{"formula": "trigonal AgIr2Mg6", "sg": "P-3m1, trigonal", "case": "(10-10)-oriented surface, d_slab = 7.9 Å", "xc": "HSE12s", "computed band gap [eV]": 0.0}
{"formula": "tetragonal ZrPdSb2", "sg": "P4/nmm, tetragonal", "case": "(100)-oriented surface, d_slab = 8.5 Å", "xc": "HSE12s+SOC", "computed band gap [eV]": 0.0}
{"formula": "Zr2TiGa2", "sg": "P4/mbm", "xc": "HSE06 hybrid DFT", "computed band gap [eV]": 0.0}
{"formula": "monoclinic AuRuIr2Ca2", "sg": "C2/m, monoclinic", "xc": "DFT-LDA", "computed band gap [eV]": 0.0}
{"formula": "ScInGaAlO6", "sg": "R3", "xc": "GW (G₀W₀@r2SCAN)", "computed band gap [eV]": 4.6}
{"formula": "monoclinic WTa2Zr2C5", "sg": "C2/m, monoclinic", "case": "(100)-oriented surface, d_slab = 18.4 Å", "xc": "r2SCAN+SOC", "computed band gap [eV]": 0.0}
{"formula": "monoclinic ScSe2", "sg": "C2/m, monoclinic", "case": "(001)-oriented surface, d_slab = 10.4 Å", "xc": "HISS", "computed band gap [eV]": 2.2}
{"formula": "trigonal TiLi2N2", "sg": "P-3m1, trigonal", "case": "(11-20)-oriented surface, d_slab = 4.6 Å", "xc": "GW (G₀W₀@r2SCAN)", "computed band gap [eV]": 2.8}
{"formula": "Ti8Pb3SiN4", "sg": "R-3m", "xc": "HSE06 hybrid DFT", "computed band gap [eV]": 0.0}
{"formula": "La3Ni2Au2", "sg": "P-1", "xc": "SCAN+rVV10", "computed band gap [eV]": 0.0}
{"formula": "orthorhombic GaAu", "sg": "Pnma, orthorhombic", "case": "(110)-oriented surface, d_slab = 9.3 Å", "experiment": "bulk GaAu (B31, Pnma): band gap = 0 eV (a metal, no gap)", "xc": "DFT (PBEsol)", "computed band gap [eV]": 0.0}
{"formula": "NiCuZnAl", "sg": "P4mm", "case": "(110) surface, 8.2 Å film", "xc": "HSE06 hybrid DFT", "computed band gap [eV]": 0.0}